formula & space group & system & theory & remark & result & expt. \\
\hline
Al$_2$PSb & I$\bar{4}$2d, tetragonal & (110) face, 6.2 Å thin film & HSE06 & - & surface energy per unit area 0.81 J/m2 & - \\
TiPo & P6$_3$/mmc, hexagonal & (11$\bar{2}$0) face, 9.3 Å thin film & LDA & - & surface energy per unit area 0.89 J/m2 & - \\
delafossite PdCoO$_2$ & - & (11$\bar{2}$0) face, 5.6 Å thin film & PET-OMat-S (machine-learned potential) & - & surface energy per unit area 1.28 J/m2 & - \\
Au & Im-3m & (311) surface, 12.2 Å film & r2SCAN+SOC & doubtful: it includes the strain energy of another functional's geometry & surface energy per unit area 0.89 J/m2 & Au (fcc, Fm-3m): mean surface energy = 1.4 J/m² (solid surface tension) \\
romarchite (SnO) & - & Ti$_\text{Sn}$ defect, site fraction 1/16 & rVV10 & - & DOS within ~0.4 eV of E$_F$ 0.108 states/eV per atom; spin polarization around the Fermi energy -17.12 %; net magnetic moment of the simulation cell (spin only) 0.284 μ_B; maximum site-projected spin moment 0.178 μ_B & - \\
Y$_2$ZrSb$_3$ & I4/mmm, tetragonal & - & MACE-MPA-0 (machine-learned potential) & without LO-TO splitting & maximum zone-center phonon frequency (no LO-TO splitting) 179 cm-1 & - \\
Cs$_2$AlF$_5$ & P4/mmm, tetragonal & Ga$_\text{Al}$ defect, site fraction 1/4 & LDA & - & calculated widest gap in the density of states around E$_F$ 5.637 eV; calculated ε(lowest unoccupied) − ε(highest occupied) 5.637 eV & - \\
Ti$_2$Au$_3$ & P4/nmm, tetragonal & (100) face, 6.7 Å thin film & PBEsol & - & total magnetic moment per atom 0.14 μB/atom & - \\
NbNi5 & F-43m & W substituting for Nb, 1 in 4 & rev-vdW-DF2 & - & DOS within ~0.4 eV of E$_F$ 0.898 states/eV per atom & - \\
Pb6Se2SBr6 & C2/m & - & rev-vdW-DF2 & - & electron effective mass 0.27 m0 & - \\
MnSb2S4 & P-1 & Se substituting for S (site 4 of 4), 1 in 16 & v2-sregTM & not the ground state & net magnetic moment of the simulation cell (spin only) 20 μ_B; maximum site-projected spin moment 4.304 μ_B & - \\
Ti$_2$Te$_3$ & R$\bar{3}$, rhombohedral & neutral Te$_\text{Ti}$ defect (7-fold site), periodic cell with 30 atoms & MS0 & - & DOS within ~0.4 eV of E$_F$ 0.702 states/eV per atom & - \\